First-principles data

At the transition-state theory with Eckart tunneling on PBE0-D3(BJ)//ωB97X-D3(BJ) level, the gas-phase abstraction Ir(acac)3 + OH → Ir(CH3C(O)CHC(CH2)O)(acac)2 + H2O (acac: acetylacetonate) (remark: not checked against measurements) shows a log₁₀ of the rate coefficient in cm³ molecule⁻¹ s⁻¹ at 100 °C in the high-pressure limit of -10.4, a log₁₀ of the rate coefficient in cm³ molecule⁻¹ s⁻¹ at 200 °C in the high-pressure limit of -10.9, a log₁₀ of the rate coefficient in cm³ molecule⁻¹ s⁻¹ at 300 °C in the high-pressure limit of -11.2 and a log₁₀ of the rate coefficient in cm³ molecule⁻¹ s⁻¹ at 400 °C in the high-pressure limit of -11.4.

At the transition-state theory with Eckart tunneling on r2SCAN-D4//ωB97X-D3(BJ) level, the gas-phase reaction Ru(acac)2(CO) + SiH3OH → RuH(OSiH3)(acac)2(CO) (second reactant: a molecular model of a lone silanol, in its smallest model; surface modeled: silica; acac: acetylacetonate) (remark: not checked against measurements) shows a log₁₀ of the rate coefficient in cm³ molecule⁻¹ s⁻¹ at 100 °C in the high-pressure limit of -27.6, a log₁₀ of the rate coefficient in cm³ molecule⁻¹ s⁻¹ at 200 °C in the high-pressure limit of -25.0, a log₁₀ of the rate coefficient in cm³ molecule⁻¹ s⁻¹ at 300 °C in the high-pressure limit of -23.3 and a log₁₀ of the rate coefficient in cm³ molecule⁻¹ s⁻¹ at 400 °C in the high-pressure limit of -22.1.

At the transition-state theory with Eckart tunneling on PBE0-D3(BJ)//ωB97X-D3(BJ) level, the gas-phase reaction RuCp2 + Si(OH)(OSiH3)3 → RuCp(OH) + Si(OSiH3)3(cyclo[CHCHCHCHCH]) (second reactant: a molecular model of a lone silanol; surface modeled: silica) (remark: not checked against measurements; another of the model's groups binds in the highest saddle, which may lie too low) shows a log₁₀ of the rate coefficient in cm³ molecule⁻¹ s⁻¹ at 100 °C in the high-pressure limit of -56.9, a log₁₀ of the rate coefficient in cm³ molecule⁻¹ s⁻¹ at 200 °C in the high-pressure limit of -47.4, a log₁₀ of the rate coefficient in cm³ molecule⁻¹ s⁻¹ at 300 °C in the high-pressure limit of -42.0 and a log₁₀ of the rate coefficient in cm³ molecule⁻¹ s⁻¹ at 400 °C in the high-pressure limit of -38.2.

At the transition-state theory with Eckart tunneling on PBE0-D3(BJ)//ωB97X-D3(BJ) level, the gas-phase protolysis Si(OCH3)3(OH) + H2O → Si(OCH3)2(OH)2 + CH3OH (remark: the same calculation in ωB97M-V missed its lab check on rates) shows a log₁₀ of the rate coefficient in cm³ molecule⁻¹ s⁻¹ at 100 °C in the high-pressure limit of -26.2, a log₁₀ of the rate coefficient in cm³ molecule⁻¹ s⁻¹ at 200 °C in the high-pressure limit of -23.8, a log₁₀ of the rate coefficient in cm³ molecule⁻¹ s⁻¹ at 300 °C in the high-pressure limit of -22.2 and a log₁₀ of the rate coefficient in cm³ molecule⁻¹ s⁻¹ at 400 °C in the high-pressure limit of -21.0.

According to transition-state theory with Eckart tunneling on PBE0-D3(BJ)//ωB97X-D3(BJ), the gas-phase silylation MoH2Cp2 + SiHCl3 → MoH(SiCl3)Cp2 + H2 (remark: not checked against measurements; part of the path wasn't followed, so the barrier may be higher) has a log₁₀ of the rate coefficient in cm³ molecule⁻¹ s⁻¹ at 100 °C in the high-pressure limit of -34.2, a log₁₀ of the rate coefficient in cm³ molecule⁻¹ s⁻¹ at 200 °C in the high-pressure limit of -29.9, a log₁₀ of the rate coefficient in cm³ molecule⁻¹ s⁻¹ at 300 °C in the high-pressure limit of -27.1 and a log₁₀ of the rate coefficient in cm³ molecule⁻¹ s⁻¹ at 400 °C in the high-pressure limit of -25.0.

According to transition-state theory with Eckart tunneling on PBE0-D3(BJ)//ωB97X-D3(BJ) (ωB97X-V for some structures), the formation of W(GeH2F)F5 from WF6 and GeH2 via gas-phase insertion (remark: the same calculation in ωB97M-V missed its lab check on rates; may be far slower at low pressure) has a log₁₀ of the rate coefficient in cm³ molecule⁻¹ s⁻¹ at 100 °C in the high-pressure limit of -14.8, a log₁₀ of the rate coefficient in cm³ molecule⁻¹ s⁻¹ at 200 °C in the high-pressure limit of -14.3, a log₁₀ of the rate coefficient in cm³ molecule⁻¹ s⁻¹ at 300 °C in the high-pressure limit of -14.0 and a log₁₀ of the rate coefficient in cm³ molecule⁻¹ s⁻¹ at 400 °C in the high-pressure limit of -13.8.

At the transition-state theory with Eckart tunneling on r2SCAN-D4//ωB97X-D3(BJ) level, the gas-phase abstraction Cu(P(CH3)3)(acac) + CH3 → Cu(CH3C(O)CHC(CH2)O)(P(CH3)3) + CH4 (acac: acetylacetonate) (remark: not checked against measurements) shows a log₁₀ of the rate coefficient in cm³ molecule⁻¹ s⁻¹ at 100 °C in the high-pressure limit of -15.8, a log₁₀ of the rate coefficient in cm³ molecule⁻¹ s⁻¹ at 200 °C in the high-pressure limit of -15.3, a log₁₀ of the rate coefficient in cm³ molecule⁻¹ s⁻¹ at 300 °C in the high-pressure limit of -14.9 and a log₁₀ of the rate coefficient in cm³ molecule⁻¹ s⁻¹ at 400 °C in the high-pressure limit of -14.6.

According to transition-state theory with Eckart tunneling on PBE0-D3(BJ)//ωB97X-D3(BJ), the protonolysis reaction MoO2F2(g) + H2O2(g) → MoO2(OOH)F(g) + HF(g) (remark: the same calculation in ωB97M-V missed its lab check on rates) has a log₁₀ of the rate coefficient in cm³ molecule⁻¹ s⁻¹ at 100 °C in the high-pressure limit of -18.6, a log₁₀ of the rate coefficient in cm³ molecule⁻¹ s⁻¹ at 200 °C in the high-pressure limit of -17.8, a log₁₀ of the rate coefficient in cm³ molecule⁻¹ s⁻¹ at 300 °C in the high-pressure limit of -17.2 and a log₁₀ of the rate coefficient in cm³ molecule⁻¹ s⁻¹ at 400 °C in the high-pressure limit of -16.7.